DFT results

HfTiSi [Cmcm] / r2SCAN / DOS near EF (about ±0.2 eV): 1.153 states/eV per atom